Computed values

bare Pt(111), ordered monolayer of the carboxylic acid C9H18O2 (R-COOH → RCOO* + ½ H2, R = octyl)
functional: r²SCAN+rVV10 on rev-vdW-DF2 geometries
remark: not checked against measurements; a small difference, which magnifies errors
reaction energy per additional molecule as coverage goes from 3.75 to 4.28 nm⁻² (negative if favourable): -1.1 eV
reaction energy per additional molecule as coverage goes from 4.28 to 5.00 nm⁻² (negative if favourable): -1.2 eV

bare (010) facet of the β polymorph of Ga₂O₃, ordered monolayer of the thiol C4H10S (R-SH → RS* + H*, R = butyl, H* on a surface anion)
functional: BEEF-vdW on rev-vdW-DF2 geometries
remark: not checked against measurements; the uncoated surface has a lower, rebuilt form; a small difference, which magnifies errors
reaction energy per additional molecule as coverage goes from 1.46 to 2.91 nm⁻² (negative if favourable): -1.8 eV
reaction energy per additional molecule as coverage goes from 2.91 to 4.37 nm⁻² (negative if favourable): -1.0 eV